{"formula": "Ba5AgSi2", "sg": "#140", "xc": "DFT-r2SCAN", "log moment slope with log volume": 0.52, "hydrostatic bulk modulus [GPa]": 21.7}
{"formula": "SnMoO4", "sg": "#109", "xc": "DFT-r2SCAN", "log moment slope with log volume": 0.27, "hydrostatic bulk modulus [GPa]": 227}
{"formula": "Y2MnIr3", "sg": "#194", "xc": "DFT-r2SCAN", "log moment slope with log volume": 0.82, "hydrostatic bulk modulus [GPa]": 167}
{"formula": "ScFe4B4", "sg": "#86", "xc": "DFT-r2SCAN", "log moment slope with log volume": 2.65, "hydrostatic bulk modulus [GPa]": 180}
{"formula": "La3MoO6", "sg": "#148", "xc": "r2SCAN+U", "log moment slope with log volume": 0.13, "hydrostatic bulk modulus [GPa]": 116}
{"formula": "Ba2FeTaO6", "sg": "#225", "xc": "r2SCAN+U", "log moment slope with log volume": 0.04, "hydrostatic bulk modulus [GPa]": 168}
{"formula": "ScZrMn4", "sg": "F-43m", "xc": "DFT-r2SCAN", "log moment slope with log volume": 1.30, "hydrostatic bulk modulus [GPa]": 72.8}
{"formula": "V4GaSnC2", "sg": "#187", "xc": "DFT-r2SCAN", "log moment slope with log volume": 26.4, "hydrostatic bulk modulus [GPa]": 164}
{"formula": "Hf3VC2As2", "sg": "#156", "xc": "DFT-r2SCAN", "log moment slope with log volume": 7.48, "hydrostatic bulk modulus [GPa]": 166}
{"formula": "CaGaF6", "sg": "#225", "xc": "DFT-r2SCAN", "log moment slope with log volume": 0.01, "hydrostatic bulk modulus [GPa]": 60.1}
{"formula": "WCrIr2", "sg": "Pmm2", "xc": "DFT-r2SCAN", "log moment slope with log volume": 1.65, "hydrostatic bulk modulus [GPa]": 294}
{"formula": "ZrTiZnAl", "sg": "#99", "xc": "DFT-r2SCAN", "log moment slope with log volume": 1.05, "hydrostatic bulk modulus [GPa]": 110}
{"formula": "CrRh2Se4", "sg": "#12", "xc": "DFT-r2SCAN", "log moment slope with log volume": 0.59, "hydrostatic bulk modulus [GPa]": 74.3}
{"formula": "TaCoAu2", "sg": "#99", "xc": "DFT-r2SCAN", "log moment slope with log volume": 0.58, "hydrostatic bulk modulus [GPa]": 181}
{"formula": "Y5In2Bi", "sg": "#140", "xc": "DFT-r2SCAN", "log moment slope with log volume": 0.05, "hydrostatic bulk modulus [GPa]": 57.0}
{"formula": "Sc3Co2Cu", "sg": "#123", "xc": "DFT-r2SCAN", "log moment slope with log volume": 1.60, "hydrostatic bulk modulus [GPa]": 97.8}